Formula; Case; Functional; Remark; Result
m-HfO2 (111) slab in vacuum (P21/c, 6 cation layers); unpassivated, 49 Å² cell containing 2 Gd_Hf and 1 oxygen vacancy, dopants in the second cation layer from the surface; r2SCAN+rVV10; "not checked against measurements; the k-mesh can miss a band edge; 4f levels left out"; "ionization potential (IP) at the face nearest the dopants 6.35 eV; ionisation potential of the surface furthest from the dopants 7.18 eV; dopant-side electron affinity 2.55 eV; electron affinity E_ea of the film face away from the dopants 3.38 eV; calculated band gap (counting any surface states) 3.8 eV"
m-ZrO2 (111) slab in vacuum (P21/c, 6 cation layers); bare, defects per 49 Å²: 1 Sr on Zr and 1 V_O, dopant position: cation layer 1 (surface); one-shot HSE06 on r2SCAN+rVV10 orbitals and geometries; "not checked against measurements; the k-mesh can miss a band edge"; "ionization potential (IP) at the face nearest the dopants 7.20 eV; ionisation potential of the surface furthest from the dopants 7.54 eV; dopant-side electron affinity 2.09 eV; electron affinity E_ea of the film face away from the dopants 2.43 eV; calculated band gap (counting any surface states) 5.1 eV"
m-Hf0.5Zr0.5O2 (-111) slab in vacuum (P21/c, 6 cation layers); Hf and Zr in alternate planes, 2×1 cell, bare, doped with 2 Y for Hf and 1 O vacancy per 88 Å² cell, dopants in the outermost cation layer; one-shot HSE06 on r2SCAN+rVV10 orbitals and geometries; "not checked against measurements; the k-mesh can miss a band edge"; "ionization potential (IP) at the face nearest the dopants 7.05 eV; ionisation potential of the surface furthest from the dopants 7.59 eV; dopant-side electron affinity 1.90 eV; electron affinity E_ea of the film face away from the dopants 2.44 eV; calculated band gap (counting any surface states) 5.2 eV"
a free-standing (101) film of 8 cation layers cut from polar orthorhombic (Pca21) Hf0.5Zr0.5O2; polar axis c, Hf and Zr in alternate planes, with 3 HCl taken up on each face per 37 Å² cell; r2SCAN+rVV10; "the same calculation in HSE06 missed its lab check; it may have no barrier to the lower form; sensitive to the arrangement of H; only metastable; the k-mesh can miss a band edge"; "E_vac − E_VBM(bulk) at the positive polar surface 8.52 eV; ionisation energy from the bulk band edge (polarisation's negative face) 9.01 eV"
slab model of the orthorhombic Pca21 HfO2 (100) surface (free-standing, 6 cation layers); Sc-doped in the second cation plane, 2 Hf replaced and 1 O removed per 1×2 cell of 51 Å², no adsorbates, polar axis c; r2SCAN+rVV10; "not checked against measurements; the k-mesh can miss a band edge"; "ionization potential (IP) at the face nearest the dopants 7.36 eV; ionisation potential of the surface furthest from the dopants 7.67 eV; dopant-side electron affinity 3.34 eV; electron affinity E_ea of the film face away from the dopants 3.65 eV; calculated band gap (counting any surface states) 4.0 eV"
m-Hf0.5Zr0.5O2 (-111) slab in vacuum (P21/c, 6 cation layers); Hf and Zr in alternate planes, with 2 H2O taken up on each face, doped with 1 La for Hf and 1 interstitial H per 44 Å² cell, dopants in the second cation layer at the face with the higher vacuum level before doping; one-shot HSE06 on r2SCAN+rVV10 orbitals and geometries; "not checked against measurements; sensitive to the arrangement of H; the k-mesh can miss a band edge"; "ionization potential, face with the higher vacuum level before doping 7.43 eV; IE on the side of the slab with the lower vacuum level before doping 7.17 eV; electron affinity of the surface that had the higher vacuum level before doping 1.99 eV; EA, face with the lower undoped vacuum level 1.72 eV; calculated band gap (counting any surface states) 5.4 eV"
freestanding (111)-oriented film of cubic ZrO2 (P-43m, 5 cation layers thick); at -4.5% biaxial strain, bare, held to its symmetry; r2SCAN+rVV10; "not checked against measurements; keeps its phase only while its symmetry is held; the k-mesh can miss a band edge"; "ionisation energy of the positively polarised face 7.64 eV; ionization energy of the negative polar surface 7.27 eV; E_vac − E_CBM at the positive polar face 3.24 eV; χ (P⁻ surface) 2.87 eV; calculated band gap (counting any surface states) 4.4 eV"
a free-standing (111) film of 6 cation layers cut from polar orthorhombic (Pca21) HfO2; polar axis c, with 1 × (OH⁻ added on the positive face and H⁺ added on the negative face), doped with 1 Si for Hf per 45 Å² cell, dopants in the outermost cation layer at the polarization's negative face; one-shot HSE06 on r2SCAN+rVV10 orbitals and geometries; "not checked against measurements; includes a lasting rearrangement of the host; sensitive to the arrangement of H; the k-mesh can miss a band edge"; "ionisation energy of the positively polarised face 7.28 eV; ionization energy of the negative polar surface 7.62 eV; E_vac − E_CBM at the positive polar face 1.92 eV; χ (P⁻ surface) 2.26 eV; calculated band gap (counting any surface states) 5.4 eV"
a free-standing (0001) film of 10 cation layers cut from wurtzite (P63mc) ZnO; 2×2 cell, with 2 × (F⁻ added on the positive face and H⁺ added on the negative face) per 36 Å² cell; one-shot HSE06 on r2SCAN+rVV10 orbitals and geometries; "not checked against measurements; sensitive to the arrangement of H; the k-mesh can miss a band edge"; "ionisation energy of the positively polarised face 7.91 eV; ionization energy of the negative polar surface 5.43 eV; E_vac − E_CBM at the positive polar face 5.65 eV; χ (P⁻ surface) 3.16 eV; calculated band gap (counting any surface states) 2.3 eV"
slab model of the orthorhombic Pca21 HfO2 (111) surface (free-standing, 10 cation layers); uncapped clean surfaces, c-axis polar; one-shot HSE06 on r2SCAN+rVV10 orbitals and geometries; "this method missed its lab check; the k-mesh can miss a band edge"; "E_vac − E_VBM(bulk) at the positive polar surface 5.83 eV; ionisation energy from the bulk band edge (polarisation's negative face) 10.49 eV"
a free-standing (0001) film of 6 cation layers cut from hexagonal (P-3m1) La2O3; indexed on a 3.9 × 3.9 × 6.1 Å cell, 2×2 cell, bare, doped with 1 Al for La per 53 Å² cell, dopants in the outermost cation layer; r2SCAN+rVV10; "not checked against measurements; includes a lasting rearrangement of the host; the k-mesh can miss a band edge"; "ionization potential (IP) at the face nearest the dopants 4.36 eV; ionisation potential of the surface furthest from the dopants 5.73 eV; dopant-side electron affinity 2.02 eV; electron affinity E_ea of the film face away from the dopants 3.39 eV; calculated band gap (counting any surface states) 2.3 eV"
wurtzite GaN (0001) slab model (space group P63mc, 7 cation layers, no substrate); 2×2 cell, 3 OH⁻ on the positive face and 3 H⁺ on the negative face, 1 In substituting Ga per 35 Å² cell, dopants in the middle layers; r2SCAN+rVV10; "not checked against measurements; sensitive to the arrangement of H; the k-mesh can miss a band edge"; "ionisation energy of the positively polarised face 5.07 eV; ionization energy of the negative polar surface 4.23 eV; E_vac − E_CBM at the positive polar face 2.95 eV; χ (P⁻ surface) 2.10 eV; calculated band gap (counting any surface states) 2.1 eV"